First-principles data

At the r²SCAN level, Ti3Co2Cu3 in P-62m shows a lattice constant a of 6.547 Å, a lattice constant c of 2.854 Å, a density of 7.086 g/cm³ and a mean distance to the nearest neighbour of 2.463 Å.

At the r²SCAN level, Pb2ZrSnO6 in Pm, #6 (+0.75% isotropic strain within the (001) plane) shows a lattice constant a of 4.201 Å, a lattice constant b of 4.156 Å, a lattice constant c of 8.249 Å, a density of 8.306 g/cm³, a mean distance to the nearest neighbour of 2.107 Å and a shortest distance from O to its first shell of neighbours of 2.001 Å.

At the WC level, Ti3Sn in Pm-3m, #221 (+2.4% isotropic strain within the (110) plane) shows a density of states within about 0.2 eV of the Fermi level of 1.547 states/eV per atom and a mean Fermi velocity of 1.754 10⁵ m/s.

According to AM05, ordered Mg0.25Hg0.75S in R3m, #160 (+1.6% isotropic strain within the (0001) plane) has an energy relative to the unstrained cell of 3.822 meV/atom and a mean in-plane stress, positive in tension of 1.579 GPa.

At the HSE level, CuSn2 in Fm-3m, #225 shows a formation energy of 0.06 eV per atom.

At the GAM level, Fe6InGe in P4/mmm, #123 shows a density of states within about 0.2 eV of the Fermi level of 0.702 states/eV per atom, a spin polarisation near the Fermi level of -49.30 % and a largest spin moment on one atom of 2.807 μB.

According to PET-OMat-S (machine-learned potential), ZrCrN2 in P-6, #174 has an elastic constant C44 of 88.59 GPa, a Poisson's ratio (Hill average) of 0.292, a longitudinal speed of sound in a polycrystal of 7.111 km/s, a transverse speed of sound in a polycrystal of 3.856 km/s and an elastic Debye temperature of 577.1 K.

At the r2SCAN+D3(BJ) level, C6N6O3 in P21/c shows a longest distance from N to its first shell of neighbours of 1.377 Å.